Computed values

bismuth copper sulfide BiCu3S4 (space group Pmn21) | r2SCAN | formation energy from the elements -0.29 eV/atom
CaCN2 (space group R-3m) | r2SCAN | avg. on-site spring constant k of Ca 124 N/m | avg. on-site spring constant k of C 873 N/m | avg. on-site spring constant k of N 493 N/m
magnesium zinc beryllium oxide MgZn2BeO4 (space group I-42m) | r2SCAN | frequency of the strongest Raman-active phonon 606 cm-1 | area percentage of the strongest Raman peak 49 | absolute Raman scattering efficiency of the strongest line 46 ×10⁻⁹ per cm per sr | total Raman scattering efficiency 93 ×10⁻⁹ per cm per sr | average electronic contribution to the dielectric constant 3.50
SrGaAsO (space group P63mc), conduction electrons | r²SCAN + SOC | thermopower at 300 K for a doping level of 1e+18 cm⁻³ -328 μV/K | thermopower at 300 K for a doping level of 1e+19 cm⁻³ -171 μV/K | thermopower at 300 K for a doping level of 1e+20 cm⁻³ -48 μV/K
Sr2IrTaO6 (space group C2/m), holes | HSE06 + SOC | thermopower at 300 K for a doping level of 1e+18 cm⁻³ 728 μV/K | thermopower at 300 K for a doping level of 1e+19 cm⁻³ 530 μV/K | thermopower at 300 K for a doping level of 1e+20 cm⁻³ 333 μV/K | thermopower at 300 K for a doping level of 1e+21 cm⁻³ 151 μV/K
Cr4V2O9 (space group P-3c1), at 300 K | r²SCAN+U | lattice component of thermal conductivity (κl) 20 W m⁻¹ K⁻¹ | κL (isotopically pure) 20 W m⁻¹ K⁻¹ | lattice thermal conductivity at a crystallite size of 100 nm 12 W m⁻¹ K⁻¹ | lattice component of thermal diffusivity 6.6 mm²/s | isochoric heat capacity Cv 3.05 MJ/(m³ K) | heat-capacity-weighted anharmonic linewidth (% of frequency) 0.84
anti-CdI2-type ditantalum carbide | PBEsol + SOC | ρ(300 K) 28.0 μΩ-cm [lab value: resistivity 49 μΩ cm (293 K)]
Ca2Ga2SiO6(OH)2 (space group I-42m), conduction electrons | HSE06 + SOC | thermopower at 300 K for a doping level of 1e+18 cm⁻³ -392 μV/K | thermopower at 300 K for a doping level of 1e+19 cm⁻³ -202 μV/K | thermopower at 300 K for a doping level of 1e+20 cm⁻³ -63 μV/K
CuS2F (space group C2221), holes | r²SCAN + SOC (remark: The undoped crystal's own electrons and holes change the coefficient by 10 μV/K or more up to 10²¹ per cm³ at 300 K, up to 10²¹ at 600 K and up to 10²¹ at 900 K, and the second set's often at heavier doping and lower temperature too. Those values, of which some even have their sign reversed, hang on the overlap, and on giving electrons and holes the same relaxation time. r2SCAN can close a real gap. HSE06 gives these bands no gap) | thermopower at 300 K for a doping level of 1e+18 cm⁻³ -4 μV/K | thermopower at 300 K for a doping level of 1e+19 cm⁻³ -4 μV/K | thermopower at 300 K for a doping level of 1e+20 cm⁻³ -4 μV/K | thermopower at 300 K for a doping level of 1e+21 cm⁻³ -2 μV/K
BaIn2Se2S2 (space group Cccm), at a temperature of 300 K | r²SCAN+rVV10 | frequency at 50% cumulative lattice thermal conductivity for 100 nm grains 39 cm-1 | frequency at 90% cumulative lattice thermal conductivity for 100 nm grains 112 cm-1
Pb2PdCl6 (space group P21/c), electrons | r²SCAN + SOC (remark: The undoped crystal's own electrons and holes change the coefficient by 10 μV/K or more up to 10¹⁸ per cm³ at 900 K, and the second set's often at heavier doping and lower temperature too. Those values hang on the gap, and on giving electrons and holes the same relaxation time. r2SCAN usually makes a gap too narrow. HSE06 gives these bands a gap of 2.83 eV; The electrons are so heavy that they may hop rather than move in bands, which the calculation assumes) | maximum power factor per unit relaxation time (PF/τ) at 300 K 11 ×10¹⁰ W/(m K² s) | maximum power factor per unit relaxation time (PF/τ) at 600 K 8.5 ×10¹⁰ W/(m K² s) | maximum power factor per unit relaxation time (PF/τ) at 900 K 6.3 ×10¹⁰ W/(m K² s)
CdGaPS (space group R3m), conduction electrons | r²SCAN + SOC | thermopower at 600 K for a doping level of 1e+18 cm⁻³ -326 μV/K | thermopower at 600 K for a doping level of 1e+19 cm⁻³ -149 μV/K | thermopower at 600 K for a doping level of 1e+20 cm⁻³ -66 μV/K
rhombohedral LaAlO3 (space group R-3c) | r2SCAN | thermal pressure coefficient along the a axis at 300 K 4.2 MPa/K | thermal pressure coefficient along the b axis at 300 K 4.2 MPa/K | thermal pressure coefficient along the c axis at 300 K 5.7 MPa/K
zinc tantalum nitride Zn2TaN3 (space group Cmc21) | r2SCAN | dNN(Ta–N) 1.91 angstrom | dNN(Zn–N) 2.01 angstrom
calcium tin sulfide CaSn2S3 (space group I4/mmm), hole carriers | HSE06 + SOC | maximum power factor per unit relaxation time (PF/τ) at 300 K 9.4 ×10¹⁰ W/(m K² s) | maximum power factor per unit relaxation time (PF/τ) at 600 K 22 ×10¹⁰ W/(m K² s) | maximum power factor per unit relaxation time (PF/τ) at 900 K 40 ×10¹⁰ W/(m K² s)
Sr3LaMn2W2O12 (space group P1), at 300 K | r²SCAN+U | third- to second-order force ratio F3/F2 in percent at classical thermal displacements 17 | 4ph percentage of the scattering rate of heat-carrying modes 7 | coherence contribution to lattice thermal conductivity in percent 17